Relaxed structures from a DFT study of the reaction Ga-O-H* + SiCl4 → Ga-O-SiCl3* + HCl (next cycle's ligand exchange; following O-H* + GaMe3 → O-GaMe2* + CH4 and then O-GaMe2* + H2O → O-GaMe(OH)* + CH4 and then O-GaMe(OH)* + H2O → O-Ga(OH)2* + CH4; the grafted Ga is bonded to one O and one OH of the surface) on α-cristobalite SiO2(101) with 4.9 single silanols per nm²

They can include metastable forms, forms that only their symmetry keeps from distorting, and reference structures, such as a clean host or a free molecule. Many lattices were held, and may come from another functional. Learned potentials proposed many of the starting structures, and made any amorphous part.

A slab (4 Cl, 1 Ga, 17 H, 66 O and 33 Si atoms), relaxed in r2SCAN+rVV10 with the first 40 atoms held:
121
Lattice="12.8567 0 0 -2.0524 12.6918 0 0 0 25" pbc="T T F"
H 7.08 2.814 6
H 3.353 5.987 6
H -0.375 9.16 6
H 8.755 12.333 6
H 1.73 0.184 6.474
H 10.859 3.357 6.474
H 7.132 6.53 6.474
H 3.405 9.703 6.474
O 5.86 1.102 7.332
O 2.133 4.275 7.332
O 11.262 7.448 7.332
O 7.535 10.621 7.332
Si 6.589 2.542 7.355
Si 2.862 5.715 7.355
Si -0.866 8.888 7.355
Si 8.264 12.061 7.355
Si 2.254 0.294 7.843
O 9.266 0.518 7.774
Si 11.383 3.467 7.843
O 5.539 3.691 7.774
Si 7.656 6.64 7.843
O 1.812 6.864 7.774
Si 3.929 9.813 7.843
O 10.942 10.037 7.774
O 0 2.816 7.898
O 9.129 5.989 7.898
O 5.402 9.162 7.898
O 1.675 12.335 7.898
Si 5.232 0.017 8.345
O 2.383 1.84 8.29
Si 1.505 3.19 8.345
O 11.512 5.013 8.29
Si 10.634 6.363 8.345
O 7.785 8.186 8.29
Si 6.907 9.536 8.345
O 4.058 11.358 8.29
O 7.806 2.577 8.414
O 4.078 5.75 8.414
O 0.351 8.923 8.414
O 9.48 12.096 8.414
Si 9.109 1.722 8.849
Si 1.646 8.063 8.848
Si 10.781 11.238 8.849
O 10.409 2.677 8.866
Si 5.377 4.893 8.859
O 6.681 5.847 8.865
O 2.953 9.016 8.867
O -0.774 12.193 8.865
O 5.249 0.675 9.82
O 1.551 3.836 9.82
O 10.655 7.011 9.821
O 6.923 10.129 9.851
O 1.41 7.464 10.327
O 10.573 10.657 10.337
O 8.944 1.138 10.35
O 5.183 4.337 10.363
O 0.115 2.153 11.215
O 9.205 5.353 11.24
O 1.798 11.64 11.187
Si 4.572 0.392 11.255
Si 0.895 3.573 11.266
Si 10 6.765 11.271
Si 6.309 9.877 11.32
O 5.484 8.491 11.352
O -0.135 4.77 11.603
O 8.992 7.977 11.619
O 3.559 1.573 11.66
O 5.306 11.114 11.657
Si 1.931 7.649 11.846
Si 9.467 1.381 11.865
Si 5.672 4.514 11.901
Si -1.739 10.858 11.85
O 3.392 6.99 12.013
O -0.277 10.202 12.015
O 10.923 0.751 12.13
O 7.151 3.895 12.093
O 9.556 2.943 12.234
O 2.102 9.211 12.219
O -1.597 12.423 12.219
O 5.778 6.068 12.338
Si 1.26 10.594 12.323
O 5.769 0.413 12.365
Si 12.483 1.107 12.36
O 2.046 3.58 12.399
Si 8.686 4.302 12.365
O 11.172 6.761 12.382
Si 4.893 7.419 12.431
O 7.471 9.916 12.444
Si -0.374 5.892 12.748
Si 5.082 12.328 12.678
O 8.403 0.601 12.825
Si 3.355 2.715 12.807
O 4.649 3.689 12.843
O 0.897 6.893 12.836
Si 8.831 9.09 12.791
O 10.075 10.116 12.833
O -0.135 1.778 13.824
O 8.842 4.951 13.844
O 1.474 11.268 13.753
O 5.034 8.01 13.929
H 0.773 1.732 14.166
O 2.993 2.075 14.242
H 9.741 5.076 14.177
O -0.717 5.176 14.169
O 4.718 11.697 14.186
H -0.364 4.291 14.317
O 8.753 8.419 14.26
H 8.153 7.676 14.386
H 4.378 8.581 14.37
H 5.346 11.097 14.629
H 3.592 1.47 14.736
Ga 2.84 11.412 14.908
O 3.452 9.819 15.542
O 4.56 0.307 15.7
H 2.806 9.318 16.049
Cl 6.84 10.181 16.118
H 5.278 0.649 16.24
Si 5.901 10 17.91
Cl 4.934 8.234 18.018
Cl 4.617 11.545 18.189
Cl 7.312 10.07 19.352

A slab (4 Cl, 1 Ga, 17 H, 66 O and 33 Si atoms), relaxed in r2SCAN+rVV10 with the first 40 atoms held:
121
Lattice="12.8567 0 0 -2.0524 12.6918 0 0 0 25" pbc="T T F"
H 7.08 2.814 6
H 3.353 5.987 6
H -0.375 9.16 6
H 8.755 12.333 6
H 1.73 0.184 6.474
H 10.859 3.357 6.474
H 7.132 6.53 6.474
H 3.405 9.703 6.474
O 5.86 1.102 7.332
O 2.133 4.275 7.332
O 11.262 7.448 7.332
O 7.535 10.621 7.332
Si 6.589 2.542 7.355
Si 2.862 5.715 7.355
Si -0.866 8.888 7.355
Si 8.264 12.061 7.355
Si 2.254 0.294 7.843
O 9.266 0.518 7.774
Si 11.383 3.467 7.843
O 5.539 3.691 7.774
Si 7.656 6.64 7.843
O 1.812 6.864 7.774
Si 3.929 9.813 7.843
O 10.942 10.037 7.774
O 0 2.816 7.898
O 9.129 5.989 7.898
O 5.402 9.162 7.898
O 1.675 12.335 7.898
Si 5.232 0.017 8.345
O 2.383 1.84 8.29
Si 1.505 3.19 8.345
O 11.512 5.013 8.29
Si 10.634 6.363 8.345
O 7.785 8.186 8.29
Si 6.907 9.536 8.345
O 4.058 11.358 8.29
O 7.806 2.577 8.414
O 4.078 5.75 8.414
O 0.351 8.923 8.414
O 9.48 12.096 8.414
Si 9.11 1.721 8.85
Si 1.648 8.064 8.847
O 10.409 2.678 8.867
Si 5.377 4.891 8.853
O 6.679 5.849 8.866
O 2.953 9.019 8.868
Si 10.783 11.238 8.852
O -0.773 12.196 8.865
O 5.239 0.668 9.826
O 1.543 3.848 9.813
O 10.635 7.008 9.826
O 6.926 10.154 9.838
O 5.179 4.3 10.343
O 1.423 7.472 10.332
O 10.606 10.658 10.347
O 8.951 1.136 10.353
O 0.115 2.167 11.221
O 1.791 11.663 11.245
Si 4.569 0.415 11.268
Si 0.884 3.594 11.258
O 9.205 5.369 11.283
Si 9.997 6.782 11.292
O 5.487 8.508 11.309
Si 6.303 9.902 11.301
O -0.148 4.788 11.594
O 5.285 11.127 11.638
O 3.561 1.602 11.667
O 8.996 7.996 11.658
Si 9.474 1.381 11.869
Si 5.688 4.495 11.87
Si 1.943 7.652 11.851
Si -1.729 10.871 11.869
O 3.41 7 12.024
O 10.93 0.754 12.14
O 7.157 3.861 12.067
O -0.267 10.222 12.084
O 9.566 2.942 12.234
O 5.818 6.064 12.239
O 2.113 9.213 12.238
O -1.587 12.44 12.224
O 5.768 0.434 12.376
Si 12.489 1.122 12.369
O 2.045 3.624 12.377
Si 8.681 4.292 12.38
O 11.184 6.786 12.389
Si 4.934 7.403 12.368
O 7.459 9.95 12.424
Si 1.277 10.599 12.37
Si 5.079 12.335 12.67
O 8.408 0.594 12.825
Si 3.349 2.762 12.8
O 4.652 3.721 12.838
Si -0.37 5.903 12.752
O 0.913 6.894 12.838
Si 8.812 9.129 12.812
O 10.073 10.135 12.841
O -0.125 1.798 13.829
O 1.533 11.222 13.824
O 8.783 4.901 13.875
O 5.147 7.972 13.874
H 0.786 1.766 14.165
O 2.963 2.139 14.235
H 9.66 5.114 14.219
O -0.696 5.184 14.17
O 4.693 11.685 14.169
H -0.374 4.284 14.303
O 8.682 8.511 14.296
H 4.435 8.402 14.357
H 7.889 8.01 14.512
H 5.317 11.128 14.695
H 3.602 1.625 14.78
Ga 2.869 11.636 14.931
O 4.662 0.569 15.623
H 2.478 9.448 15.829
O 3.263 10.016 15.819
Cl 5.98 10.058 16.36
H 4.983 0.688 16.522
Cl 3.318 7.799 17.349
Si 4.256 9.646 17.499
Cl 3.263 11.294 18.285
Cl 5.336 9.19 19.233

A slab (4 Cl, 1 Ga, 17 H, 66 O and 33 Si atoms), relaxed in r2SCAN+rVV10 with the first 40 atoms held:
121
Lattice="12.8567 0 0 -2.0524 12.6918 0 0 0 25" pbc="T T F"
H 7.08 2.814 6
H 3.353 5.987 6
H -0.375 9.16 6
H 8.755 12.333 6
H 1.73 0.184 6.474
H 10.859 3.357 6.474
H 7.132 6.53 6.474
H 3.405 9.703 6.474
O 5.86 1.102 7.332
O 2.133 4.275 7.332
O 11.262 7.448 7.332
O 7.535 10.621 7.332
Si 6.589 2.542 7.355
Si 2.862 5.715 7.355
Si -0.866 8.888 7.355
Si 8.264 12.061 7.355
Si 2.254 0.294 7.843
O 9.266 0.518 7.774
Si 11.383 3.467 7.843
O 5.539 3.691 7.774
Si 7.656 6.64 7.843
O 1.812 6.864 7.774
Si 3.929 9.813 7.843
O 10.942 10.037 7.774
O 0 2.816 7.898
O 9.129 5.989 7.898
O 5.402 9.162 7.898
O 1.675 12.335 7.898
Si 5.232 0.017 8.345
O 2.383 1.84 8.29
Si 1.505 3.19 8.345
O 11.512 5.013 8.29
Si 10.634 6.363 8.345
O 7.785 8.186 8.29
Si 6.907 9.536 8.345
O 4.058 11.358 8.29
O 7.806 2.577 8.414
O 4.078 5.75 8.414
O 0.351 8.923 8.414
O 9.48 12.096 8.414
Si 1.644 8.063 8.846
Si 9.108 1.72 8.855
O 10.409 2.675 8.868
Si 5.378 4.896 8.859
O 6.682 5.848 8.865
O 2.954 9.015 8.868
Si 10.783 11.237 8.855
O -0.774 12.197 8.864
O 5.223 0.643 9.837
O 1.528 3.844 9.814
O 10.641 7.009 9.822
O 6.969 10.159 9.832
O 1.389 7.458 10.317
O 10.614 10.656 10.35
O 8.929 1.151 10.363
O 5.189 4.363 10.374
O 0.084 2.158 11.211
Si 0.849 3.586 11.25
O 9.201 5.338 11.242
O 5.492 8.492 11.227
Si 4.552 0.414 11.287
Si 9.98 6.762 11.269
Si 6.31 9.885 11.271
O 1.738 11.682 11.306
O -0.195 4.772 11.578
O 8.961 7.965 11.621
O 5.279 11.106 11.57
O 3.576 1.633 11.665
Si 1.903 7.645 11.836
Si 9.422 1.367 11.894
Si 5.648 4.564 11.919
Si 11.093 10.87 11.886
O 3.377 6.997 11.974
O 10.891 0.768 12.157
O 7.121 3.951 12.152
O 2.066 9.208 12.2
O -0.307 10.23 12.151
O -1.636 12.44 12.24
O 9.485 2.925 12.292
Si 4.874 7.48 12.333
O 5.762 0.406 12.386
Si 12.451 1.128 12.373
O 2.004 3.623 12.374
Si 8.669 4.318 12.392
O 5.753 6.123 12.353
O 11.147 6.775 12.386
O 7.422 9.904 12.438
Si 1.247 10.588 12.417
Si -0.406 5.89 12.737
Si 5.052 12.266 12.65
O 8.37 0.54 12.833
Si 3.319 2.781 12.799
O 0.881 6.866 12.814
Si 8.785 9.079 12.795
O 10.009 10.131 12.825
O 4.602 3.767 12.854
O 4.945 8.323 13.731
O -0.153 1.819 13.826
O 8.88 5.011 13.85
O 1.54 11.149 13.889
O 4.677 11.457 14.089
H 0.758 1.781 14.16
O 2.937 2.144 14.229
H 9.792 5.046 14.177
O -0.76 5.168 14.152
H 5.039 10.551 14.174
H -0.371 4.302 14.324
H 8.461 7.453 14.293
O 8.67 8.393 14.251
H 4.411 7.973 14.465
H 3.621 1.644 14.74
Ga 2.867 11.649 14.961
O 4.807 0.692 15.408
Cl 2.559 7.523 15.717
H 2.67 8.797 16.01
H 5.294 0.927 16.205
O 3.212 10.455 16.313
Cl 6.078 9.672 16.673
Si 4.369 10.471 17.427
Cl 4.769 12.392 17.996
Cl 3.784 9.405 19.035

A slab (4 Cl, 1 Ga, 17 H, 66 O and 33 Si atoms), relaxed in r2SCAN+rVV10 with the first 40 atoms held:
121
Lattice="12.8567 0 0 -2.0524 12.6918 0 0 0 25" pbc="T T F"
H 7.08 2.814 6
H 3.353 5.987 6
H -0.375 9.16 6
H 8.755 12.333 6
H 1.73 0.184 6.474
H 10.859 3.357 6.474
H 7.132 6.53 6.474
H 3.405 9.703 6.474
O 5.86 1.102 7.332
O 2.133 4.275 7.332
O 11.262 7.448 7.332
O 7.535 10.621 7.332
Si 6.589 2.542 7.355
Si 2.862 5.715 7.355
Si -0.866 8.888 7.355
Si 8.264 12.061 7.355
Si 2.254 0.294 7.843
O 9.266 0.518 7.774
Si 11.383 3.467 7.843
O 5.539 3.691 7.774
Si 7.656 6.64 7.843
O 1.812 6.864 7.774
Si 3.929 9.813 7.843
O 10.942 10.037 7.774
O 0 2.816 7.898
O 9.129 5.989 7.898
O 5.402 9.162 7.898
O 1.675 12.335 7.898
Si 5.232 0.017 8.345
O 2.383 1.84 8.29
Si 1.505 3.19 8.345
O 11.512 5.013 8.29
Si 10.634 6.363 8.345
O 7.785 8.186 8.29
Si 6.907 9.536 8.345
O 4.058 11.358 8.29
O 7.806 2.577 8.414
O 4.078 5.75 8.414
O 0.351 8.923 8.414
O 9.48 12.096 8.414
Si 1.646 8.064 8.846
Si 10.78 11.238 8.85
Si 9.108 1.72 8.852
O 10.409 2.675 8.867
Si 5.378 4.896 8.861
O 6.684 5.846 8.865
O 2.954 9.015 8.869
O -0.774 12.193 8.865
O 5.248 0.662 9.828
O 1.551 3.825 9.827
O 10.642 7.004 9.827
O 6.957 10.151 9.835
O 1.399 7.462 10.323
O 10.57 10.657 10.338
O 8.931 1.137 10.353
O 5.185 4.367 10.377
O 0.098 2.143 11.217
O 5.531 8.447 11.248
O 1.77 11.643 11.199
Si 4.571 0.381 11.265
Si 0.888 3.557 11.268
O 9.228 5.324 11.26
Si 10.001 6.749 11.284
Si 6.316 9.859 11.28
O -0.137 4.76 11.602
O 5.277 11.068 11.597
O 3.572 1.574 11.667
O 8.981 7.945 11.654
Si 1.919 7.657 11.839
Si 9.434 1.347 11.88
Si 5.657 4.543 11.921
Si 11.098 10.853 11.857
O 3.39 7.015 11.999
O -0.297 10.2 12.033
O 10.902 0.74 12.134
O 7.136 3.931 12.126
O 2.082 9.215 12.216
O -1.618 12.418 12.233
O 9.503 2.904 12.279
Si 1.239 10.596 12.337
O 5.766 0.374 12.377
Si 12.461 1.101 12.364
O 2.032 3.557 12.411
Si 8.681 4.293 12.39
O 5.746 6.092 12.389
O 11.18 6.754 12.389
Si 4.891 7.466 12.379
O 7.45 9.903 12.427
Si -0.368 5.88 12.75
Si 5.062 12.249 12.659
O 8.382 0.524 12.819
Si 3.355 2.711 12.814
O 4.634 3.702 12.847
O 0.905 6.88 12.834
Si 8.807 9.083 12.805
O 10.051 10.108 12.831
O -0.16 1.782 13.826
O 5.02 8.285 13.779
O 1.467 11.254 13.773
O 8.856 4.95 13.866
O 4.714 11.498 14.125
H 0.741 1.718 14.179
H 9.76 5.084 14.183
O -0.697 5.162 14.172
O 3.019 2.069 14.255
H -0.363 4.266 14.304
O 8.703 8.447 14.286
H 5.168 10.652 14.288
H 8.116 7.695 14.414
H 4.282 8.467 14.388
H 3.634 1.469 14.733
Ga 2.839 11.346 14.93
Cl 2.95 5.721 15.117
Cl 6.186 5.152 15.643
O 3.377 9.751 15.616
O 4.654 0.281 15.672
H 2.713 9.299 16.146
H 5.357 0.592 16.25
Si 4.364 5.287 16.5
Cl 3.912 3.529 17.391
Cl 4.378 6.769 17.881

A slab (4 Cl, 1 Ga, 17 H, 66 O and 33 Si atoms), relaxed in r2SCAN+rVV10 with the first 40 atoms held:
121
Lattice="12.8567 0 0 -2.0524 12.6918 0 0 0 25" pbc="T T F"
H 7.08 2.814 6
H 3.353 5.987 6
H -0.375 9.16 6
H 8.755 12.333 6
H 1.73 0.184 6.474
H 10.859 3.357 6.474
H 7.132 6.53 6.474
H 3.405 9.703 6.474
O 5.86 1.102 7.332
O 2.133 4.275 7.332
O 11.262 7.448 7.332
O 7.535 10.621 7.332
Si 6.589 2.542 7.355
Si 2.862 5.715 7.355
Si -0.866 8.888 7.355
Si 8.264 12.061 7.355
Si 2.254 0.294 7.843
O 9.266 0.518 7.774
Si 11.383 3.467 7.843
O 5.539 3.691 7.774
Si 7.656 6.64 7.843
O 1.812 6.864 7.774
Si 3.929 9.813 7.843
O 10.942 10.037 7.774
O 0 2.816 7.898
O 9.129 5.989 7.898
O 5.402 9.162 7.898
O 1.675 12.335 7.898
Si 5.232 0.017 8.345
O 2.383 1.84 8.29
Si 1.505 3.19 8.345
O 11.512 5.013 8.29
Si 10.634 6.363 8.345
O 7.785 8.186 8.29
Si 6.907 9.536 8.345
O 4.058 11.358 8.29
O 7.806 2.577 8.414
O 4.078 5.75 8.414
O 0.351 8.923 8.414
O 9.48 12.096 8.414
Si 9.109 1.723 8.849
Si 1.646 8.063 8.847
Si 10.78 11.238 8.85
O 10.41 2.676 8.867
Si 5.377 4.895 8.862
O 6.684 5.845 8.865
O 2.954 9.015 8.869
O -0.773 12.193 8.866
O 5.249 0.658 9.829
O 1.553 3.822 9.827
O 10.646 7 9.828
O 6.954 10.141 9.84
O 1.401 7.456 10.322
O 10.563 10.66 10.338
O 8.935 1.151 10.353
O 5.178 4.37 10.379
O 0.111 2.129 11.218
O 9.237 5.299 11.244
O 5.53 8.423 11.249
O 1.764 11.632 11.187
Si 4.567 0.368 11.262
Si 0.895 3.548 11.27
Si 10.003 6.73 11.281
Si 6.312 9.837 11.283
O -0.136 4.745 11.605
O 5.265 11.039 11.601
O 3.572 1.563 11.667
O 8.976 7.921 11.652
Si 1.915 7.645 11.841
Si 9.435 1.346 11.881
Si 5.652 4.535 11.924
Si 11.09 10.845 11.858
O 3.384 6.999 12.009
O -0.306 10.188 12.024
O 10.905 0.743 12.134
O 7.134 3.923 12.113
O 2.077 9.206 12.212
O -1.623 12.407 12.248
O 9.494 2.894 12.322
Si 1.231 10.586 12.326
O 5.761 0.353 12.377
Si 12.464 1.096 12.368
O 2.039 3.55 12.411
Si 8.675 4.291 12.389
O 5.741 6.078 12.41
O 11.177 6.735 12.391
Si 4.885 7.452 12.39
O 7.447 9.881 12.431
Si 5.06 12.23 12.652
O 8.383 0.5 12.792
Si 3.357 2.697 12.818
Si -0.368 5.866 12.753
O 0.898 6.873 12.834
Si 8.805 9.058 12.803
O 10.04 10.096 12.827
O 4.638 3.687 12.854
O -0.16 1.785 13.827
O 8.838 4.994 13.845
O 5.005 8.268 13.787
O 1.454 11.249 13.759
O 4.721 11.5 14.13
H 0.739 1.718 14.185
O -0.689 5.14 14.174
H 9.735 5.056 14.202
O 3.015 2.051 14.255
H -0.386 4.229 14.277
O 8.705 8.413 14.28
H 5.195 10.672 14.321
H 8.264 7.562 14.368
H 4.264 8.498 14.376
H 3.625 1.441 14.728
Ga 2.837 11.347 14.905
Cl 7.453 2.204 15.483
O 3.357 9.744 15.587
Cl 9.943 0.01 15.655
O 4.641 0.27 15.665
H 2.671 9.3 16.095
H 5.392 0.614 16.157
Cl 10.472 3.191 16.371
Si 9.144 1.673 16.471
Cl 8.673 1.309 18.404

A slab (4 Cl, 1 Ga, 17 H, 66 O and 33 Si atoms), relaxed in r2SCAN+rVV10 with the first 40 atoms held:
121
Lattice="12.8567 0 0 -2.0524 12.6918 0 0 0 25" pbc="T T F"
H 7.08 2.814 6
H 3.353 5.987 6
H -0.375 9.16 6
H 8.755 12.333 6
H 1.73 0.184 6.474
H 10.859 3.357 6.474
H 7.132 6.53 6.474
H 3.405 9.703 6.474
O 5.86 1.102 7.332
O 2.133 4.275 7.332
O 11.262 7.448 7.332
O 7.535 10.621 7.332
Si 6.589 2.542 7.355
Si 2.862 5.715 7.355
Si -0.866 8.888 7.355
Si 8.264 12.061 7.355
Si 2.254 0.294 7.843
O 9.266 0.518 7.774
Si 11.383 3.467 7.843
O 5.539 3.691 7.774
Si 7.656 6.64 7.843
O 1.812 6.864 7.774
Si 3.929 9.813 7.843
O 10.942 10.037 7.774
O 0 2.816 7.898
O 9.129 5.989 7.898
O 5.402 9.162 7.898
O 1.675 12.335 7.898
Si 5.232 0.017 8.345
O 2.383 1.84 8.29
Si 1.505 3.19 8.345
O 11.512 5.013 8.29
Si 10.634 6.363 8.345
O 7.785 8.186 8.29
Si 6.907 9.536 8.345
O 4.058 11.358 8.29
O 7.806 2.577 8.414
O 4.078 5.75 8.414
O 0.351 8.923 8.414
O 9.48 12.096 8.414
Si 1.646 8.063 8.848
Si 10.781 11.239 8.847
Si 9.108 1.72 8.852
O 10.409 2.675 8.867
Si 5.378 4.896 8.861
O 6.684 5.846 8.864
O 2.954 9.015 8.868
O -0.774 12.194 8.866
O 5.246 0.655 9.831
O 1.548 3.819 9.83
O 10.643 7.005 9.826
O 6.961 10.147 9.836
O 1.403 7.463 10.326
O 10.572 10.655 10.334
O 8.927 1.14 10.355
O 5.182 4.377 10.379
O 0.086 2.151 11.233
O 9.229 5.317 11.249
O 5.507 8.452 11.236
O 1.746 11.656 11.213
Si 4.565 0.386 11.268
Si 0.885 3.561 11.274
Si 9.995 6.746 11.278
Si 6.304 9.858 11.273
O -0.135 4.769 11.603
O 8.967 7.938 11.643
O 5.274 11.076 11.579
O 3.582 1.596 11.659
Si 1.91 7.662 11.847
Si 9.423 1.348 11.884
Si 5.653 4.559 11.923
Si 11.089 10.856 11.854
O 3.378 7.015 12.023
O 10.891 0.74 12.139
O 7.13 3.942 12.124
O -0.311 10.2 12.053
O 2.074 9.224 12.215
O -1.629 12.42 12.232
O 9.493 2.904 12.288
O 5.758 0.368 12.382
Si 12.449 1.102 12.372
O 2.027 3.559 12.418
Si 8.676 4.298 12.388
O 5.746 6.108 12.394
O 11.169 6.757 12.387
Si 4.881 7.477 12.382
O 7.429 9.887 12.43
Si 1.226 10.602 12.35
Si 5.055 12.242 12.657
O 8.371 0.524 12.82
Si 3.359 2.723 12.814
Si -0.376 5.888 12.751
O 0.89 6.895 12.841
Si 8.793 9.073 12.794
O 10.027 10.112 12.815
O 4.626 3.73 12.852
O -0.177 1.77 13.841
O 5.011 8.305 13.774
O 1.458 11.251 13.789
O 8.856 4.973 13.855
O 4.721 11.462 14.109
H 0.714 1.679 14.212
H 9.762 5.077 14.179
O -0.715 5.164 14.169
H 5.163 10.603 14.233
O 3.039 2.067 14.252
H -0.375 4.27 14.301
O 8.712 8.435 14.275
H 8.219 7.617 14.387
H 4.277 8.501 14.387
H 3.668 1.474 14.717
Ga 2.845 11.324 14.935
O 4.722 0.287 15.627
O 3.367 9.711 15.59
Cl -1.741 10.961 15.587
H 2.656 9.264 16.061
H 5.381 0.552 16.274
Cl 1.503 1.011 17.009
Si -0.916 11.734 17.247
Cl 0.841 10.775 17.64
Cl 10.716 11.459 18.83

A slab (4 Cl, 1 Ga, 17 H, 66 O and 33 Si atoms), relaxed in r2SCAN+rVV10 with the first 40 atoms held:
121
Lattice="12.8567 0 0 -2.0524 12.6918 0 0 0 25" pbc="T T F"
H 7.08 2.814 6
H 3.353 5.987 6
H -0.375 9.16 6
H 8.755 12.333 6
H 1.73 0.184 6.474
H 10.859 3.357 6.474
H 7.132 6.53 6.474
H 3.405 9.703 6.474
O 5.86 1.102 7.332
O 2.133 4.275 7.332
O 11.262 7.448 7.332
O 7.535 10.621 7.332
Si 6.589 2.542 7.355
Si 2.862 5.715 7.355
Si -0.866 8.888 7.355
Si 8.264 12.061 7.355
Si 2.254 0.294 7.843
O 9.266 0.518 7.774
Si 11.383 3.467 7.843
O 5.539 3.691 7.774
Si 7.656 6.64 7.843
O 1.812 6.864 7.774
Si 3.929 9.813 7.843
O 10.942 10.037 7.774
O 0 2.816 7.898
O 9.129 5.989 7.898
O 5.402 9.162 7.898
O 1.675 12.335 7.898
Si 5.232 0.017 8.345
O 2.383 1.84 8.29
Si 1.505 3.19 8.345
O 11.512 5.013 8.29
Si 10.634 6.363 8.345
O 7.785 8.186 8.29
Si 6.907 9.536 8.345
O 4.058 11.358 8.29
O 7.806 2.577 8.414
O 4.078 5.75 8.414
O 0.351 8.923 8.414
O 9.48 12.096 8.414
Si 1.647 8.064 8.846
Si 10.78 11.238 8.85
Si 9.108 1.72 8.85
O 10.409 2.676 8.867
Si 5.378 4.895 8.859
O 6.682 5.848 8.865
O 2.955 9.016 8.869
O -0.773 12.193 8.866
O 5.247 0.667 9.826
O 1.551 3.828 9.826
O 10.642 7.005 9.826
O 6.944 10.149 9.838
O 8.938 1.13 10.35
O 1.406 7.465 10.324
O 10.574 10.656 10.339
O 5.189 4.349 10.369
O 0.102 2.147 11.219
O 1.782 11.643 11.199
Si 4.572 0.387 11.263
Si 0.89 3.563 11.269
O 9.215 5.342 11.266
Si 9.999 6.761 11.284
O 5.513 8.466 11.276
Si 6.311 9.87 11.29
O -0.134 4.765 11.604
O 5.282 11.087 11.618
O 3.565 1.573 11.668
O 8.987 7.964 11.652
Si 1.928 7.657 11.841
Si 9.449 1.357 11.871
Si 5.667 4.53 11.909
Si -1.749 10.855 11.856
O 3.395 7.009 12.003
O -0.287 10.2 12.029
O 10.91 0.739 12.137
O 7.143 3.912 12.123
O 2.095 9.217 12.216
O -1.607 12.42 12.227
O 9.528 2.917 12.251
Si 1.249 10.596 12.335
O 5.768 0.394 12.375
Si 12.469 1.102 12.365
O 2.036 3.565 12.409
Si 8.686 4.292 12.387
O 5.765 6.084 12.354
O 11.18 6.76 12.387
Si 4.899 7.449 12.392
O 7.454 9.917 12.43
Si -0.367 5.888 12.749
Si 5.069 12.281 12.665
O 8.39 0.555 12.819
Si 3.356 2.715 12.813
O 4.639 3.701 12.84
O 0.906 6.888 12.833
Si 8.811 9.096 12.807
O 10.063 10.112 12.836
O -0.15 1.778 13.828
O 5.053 8.176 13.834
O 1.475 11.257 13.771
O 8.856 4.925 13.871
H 0.754 1.721 14.177
H 9.757 5.085 14.185
O -0.697 5.176 14.174
O 4.719 11.575 14.15
O 3.02 2.082 14.259
H -0.352 4.286 14.316
O 8.703 8.464 14.289
H 8.028 7.797 14.449
H 4.316 8.521 14.373
H 5.23 10.788 14.402
H 3.626 1.476 14.74
Ga 2.838 11.364 14.935
Cl 2.927 5.7 15.113
Cl 6.173 5.111 15.599
O 3.44 9.773 15.578
O 4.614 0.277 15.708
H 2.835 9.3 16.157
H 5.309 0.591 16.293
Si 4.377 5.357 16.48
Cl 3.915 3.692 17.534
Cl 4.463 6.952 17.731

A slab (3 Cl, 1 Ga, 16 H, 66 O and 33 Si atoms), relaxed in r2SCAN+rVV10 with the first 40 atoms held:
119
Lattice="12.8567 0 0 -2.0524 12.6918 0 0 0 25" pbc="T T F"
H 7.08 2.814 6
H 3.353 5.987 6
H -0.375 9.16 6
H 8.755 12.333 6
H 1.73 0.184 6.474
H 10.859 3.357 6.474
H 7.132 6.53 6.474
H 3.405 9.703 6.474
O 5.86 1.102 7.332
O 2.133 4.275 7.332
O 11.262 7.448 7.332
O 7.535 10.621 7.332
Si 6.589 2.542 7.355
Si 2.862 5.715 7.355
Si -0.866 8.888 7.355
Si 8.264 12.061 7.355
Si 2.254 0.294 7.843
O 9.266 0.518 7.774
Si 11.383 3.467 7.843
O 5.539 3.691 7.774
Si 7.656 6.64 7.843
O 1.812 6.864 7.774
Si 3.929 9.813 7.843
O 10.942 10.037 7.774
O 0 2.816 7.898
O 9.129 5.989 7.898
O 5.402 9.162 7.898
O 1.675 12.335 7.898
Si 5.232 0.017 8.345
O 2.383 1.84 8.29
Si 1.505 3.19 8.345
O 11.512 5.013 8.29
Si 10.634 6.363 8.345
O 7.785 8.186 8.29
Si 6.907 9.536 8.345
O 4.058 11.358 8.29
O 7.806 2.577 8.414
O 4.078 5.75 8.414
O 0.351 8.923 8.414
O 9.48 12.096 8.414
Si 1.645 8.064 8.847
Si 9.107 1.719 8.857
O 10.409 2.673 8.868
Si 5.378 4.896 8.859
O 6.683 5.847 8.865
O 2.956 9.014 8.868
Si 10.78 11.237 8.851
O -0.774 12.194 8.865
O 5.244 0.665 9.827
O 1.535 3.824 9.827
O 10.652 7.001 9.825
O 6.975 10.158 9.831
O 1.398 7.476 10.329
O 10.575 10.651 10.338
O 8.921 1.146 10.365
O 5.182 4.371 10.377
O 0.082 2.139 11.226
O 9.25 5.296 11.244
O 5.538 8.45 11.22
O 1.762 11.637 11.179
Si 4.562 0.377 11.261
Si 0.87 3.556 11.269
Si 10.006 6.732 11.275
Si 6.333 9.858 11.271
O -0.154 4.756 11.611
O 8.969 7.917 11.634
O 5.28 11.053 11.585
O 3.571 1.574 11.672
Si 1.918 7.66 11.847
Si 9.41 1.333 11.901
Si 5.651 4.542 11.921
Si 11.089 10.845 11.863
O 3.394 7.016 11.982
O 10.883 0.736 12.149
O 7.134 3.944 12.125
O -0.301 10.207 12.053
O 2.074 9.217 12.242
O -1.641 12.411 12.239
O 9.475 2.886 12.324
Si 4.898 7.469 12.34
Si 1.238 10.606 12.337
O 5.758 0.356 12.373
Si 12.443 1.097 12.374
O 2.024 3.563 12.398
Si 8.681 4.293 12.391
O 5.74 6.091 12.4
O 11.177 6.761 12.389
O 7.456 9.884 12.427
Si 5.041 12.213 12.663
O 8.36 0.492 12.834
Si 3.344 2.719 12.812
O 4.626 3.71 12.848
Si -0.373 5.884 12.756
O 0.911 6.868 12.832
Si 8.806 9.045 12.796
O 10.043 10.082 12.824
O 4.99 8.349 13.718
O 1.483 11.31 13.748
O -0.17 1.773 13.835
O 8.871 5.002 13.845
H 4.971 10.467 14.132
O 4.653 11.394 14.093
H 0.733 1.712 14.183
H 9.776 5.037 14.188
O -0.727 5.178 14.178
O 2.995 2.092 14.254
H 8.453 7.433 14.296
O 8.681 8.368 14.256
H -0.328 4.32 14.363
H 4.55 7.984 14.502
H 3.649 1.553 14.755
Ga 2.81 11.487 14.932
O 4.755 0.471 15.568
Cl 0.287 8.857 15.803
Cl 3.029 7.041 15.937
O 3.081 10.023 15.963
H 5.33 0.698 16.302
Si 2.186 8.828 16.513
Cl 2.136 8.837 18.538
